First-principles data

Ga dangling bond back-bonded to three As atoms near the Al2O3/In0.5Ga0.5As(110) interface, 0.8-Å depth in In0.5Ga0.5As relative to interface 2, where the lower (110) face of In0.5Ga0.5As meets Al2O3
functional: HSE06 hybrid DFT
remark: one site in one model; one charge is only metastable; this method failed its lab check on Si and SiC
thermodynamic charge transition level ε(+1/0) referenced to the In0.5Ga0.5As valence band maximum: 1.23 eV
thermodynamic charge transition level ε(0/-1) referenced to the In0.5Ga0.5As valence band maximum: 1.24 eV